Simulation summary

Re_3 cluster adsorbed on a freestanding MoS2 monolayer with a top-side S vacancy concentration of 1/16, best structure from the search, no reaction with the substrate by r2SCAN+rVV10 (remark: this method missed its lab check; rests on an intact structure that is metastable against reacting with the surface; the flat form isn't level) => energy per metal atom referenced to the bulk phase of the metal 3.25 eV, average energy per atom needed to remove all atoms of the cluster from the surface to vacuum as free atoms 4.71 eV